DFT results

compound, case, theory, effective coordination number of Ta, mean bond length around Ta [Å], effective coordination number of Hf, mean bond length around Hf [Å], effective coordination number of Ba, mean bond length around Ba [Å]
monoclinic (P21/c) HfO2 with Ba on 6.25% of the cation sites and Ta on 12.5% of the cation sites, "stress-free, one quasi-random Hf26Ta4Ba2O64 cell", r²SCAN+rVV10, 6.0, 2.011, 6.3, 2.116, 7.1, 2.519